Formula & System & Theory & Total (electronic + ionic) dielectric constant & measured \\
\hline
cubic barium zirconate & initialized in Pm-3m symmetry & GGA-PBE & 67 & static permittivity 43 (perovskite, 298 K) \\